First-principles data

[hybrid DFT (HSE06)] YLuGe2 (space group Pmma, No. 51), 1 + 1 superlattice: DOS near EF (about ±0.4 eV) = 0.373 states/eV per atom
[r2SCAN+D3(BJ)] LaZr2Si (space group Cmcm, No. 63): DOS near EF (about ±0.4 eV) = 1.098 states/eV per atom
[hybrid DFT (HSE06)] NiAgIn4 (space group P4/nbm, No. 125), 1 + 1 superlattice: DOS near EF (about ±0.4 eV) = 0.359 states/eV per atom
[DFT-PBEsol] Cr2Co2SiGe (space group P-6m2, No. 187), 3 + 3 superlattice: DOS near EF (about ±0.4 eV) = 1.083 states/eV per atom, spin polarization around the Fermi energy = 24.59 %, largest atomic spin magnetic moment = 1.723 μB
[vdW-DF2] MnCuCo4Sn2 (space group P4/mmm, No. 123), 2 + 2 superlattice: DOS near EF (about ±0.4 eV) = 0.978 states/eV per atom, spin polarization around the Fermi energy = -20.33 %, largest atomic spin magnetic moment = 3.188 μB
[DFT (r2SCAN)] TiCuAu (space group P6/mmm), 2 + 2 superlattice: DOS near EF (about ±0.4 eV) = 0.702 states/eV per atom
[SCAN] Nb2V2PdIn (space group Cmmm, No. 65), 1 + 1 superlattice: DOS near EF (about ±0.4 eV) = 0.788 states/eV per atom
[LDA (VWN)] MnSnNi6 (space group P4/mmm, No. 123), 1 + 1 superlattice: DOS near EF (about ±0.4 eV) = 1.109 states/eV per atom, spin polarization around the Fermi energy = 16.64 %, largest atomic spin magnetic moment = 2.882 μB
[PBEsol+SOC] LaYN2 (space group P4/mmm, No. 123), 1 + 1 superlattice: DOS near EF (about ±0.4 eV) = 0.184 states/eV per atom
[DFT-PBEsol] ordered CaMg0.75Cd0.25 (space group Im-3m, No. 229): DOS near EF (about ±0.4 eV) = 0.816 states/eV per atom
[DFT (r2SCAN)] TiTaMo4 (space group F-43m, No. 216): DOS near EF (about ±0.4 eV) = 0.710 states/eV per atom
[DFT (LDA)] Pd6CuAuIn2 (space group C2, No. 5), 1 + 1 superlattice: DOS near EF (about ±0.4 eV) = 0.423 states/eV per atom
[r2SCAN+SOC] CsCl-type TaW: DOS near EF (about ±0.4 eV) = 0.747 states/eV per atom
[DFT-PBEsol] VCrPt2 (space group P4/mmm, No. 123), 1 + 1 superlattice: DOS near EF (about ±0.4 eV) = 1.053 states/eV per atom, spin polarization around the Fermi energy = 14.64 %, largest atomic spin magnetic moment = 0.504 μB
[DFT-PBEsol] LaPdAlGa (space group Amm2, No. 38), 1 + 1 superlattice: DOS near EF (about ±0.4 eV) = 0.724 states/eV per atom
[HISS] TaMn2B (space group Cmcm): DOS near EF (about ±0.4 eV) = 0.386 states/eV per atom
[WC] TaNbPd (space group P4/mbm, No. 127), 1 + 1 superlattice: DOS near EF (about ±0.4 eV) = 0.951 states/eV per atom
[DFT-PBEsol] TiCoRhSi (space group Cmme, No. 67), 1 + 1 superlattice: DOS near EF (about ±0.4 eV) = 0.626 states/eV per atom, spin polarization around the Fermi energy = 3.51 %, largest atomic spin magnetic moment = 0.099 μB
[hybrid DFT (HSE06)] CoNiInSb (space group Pmn21, No. 31): DOS near EF (about ±0.4 eV) = 0.407 states/eV per atom
[DFT (r2SCAN)] NbFeCo4 (space group F-43m, No. 216): DOS near EF (about ±0.4 eV) = 1.036 states/eV per atom, spin polarization around the Fermi energy = -57.02 %, largest atomic spin magnetic moment = 2.900 μB
[DFT-PBEsol] WC-type ruthenium monocarbide: DOS near EF (about ±0.4 eV) = 0.589 states/eV per atom
[DFT (r2SCAN)] Ba2ScBiN6 (space group P4/mmm), 2 + 2 superlattice: DOS near EF (about ±0.4 eV) = 1.008 states/eV per atom
[DFT-PBEsol] Co2Cu2NiAg (space group Cm), 2 + 2 superlattice: DOS near EF (about ±0.4 eV) = 0.886 states/eV per atom, spin polarization around the Fermi energy = -58.56 %, largest atomic spin magnetic moment = 1.672 μB
[DFT (r2SCAN)] ZrTiPt2Si4 (space group C2/m, No. 12), 2 + 2 superlattice: DOS near EF (about ±0.4 eV) = 0.275 states/eV per atom